With PBE-D4, we obtain for SiO2 with the CAN topology at 285 K and 1.5 bar (pure xenon gas) a heat of adsorption (−ΔH_ads) of 38.4 kJ/mol, a diffusion barrier height of 0.142 RT and a log10 of the Henry's law constant in mmol/(g bar) of 3.22.